{"compound": "SnHgCu2Te4", "space_group": "No. 121", "system": "temperature: 300, bands: hse06", "method": "derived from Boltzmann transport at a constant relaxation time (r²SCAN's bands fitted to HSE06's, with spin-orbit coupling), and from Boltzmann transport with scattering in proportion to the density of states (r²SCAN's bands fitted to HSE06's, with spin-orbit coupling)", "thermopower of the undoped material at 300 K on which the two transport models agree [uV/K]": -176}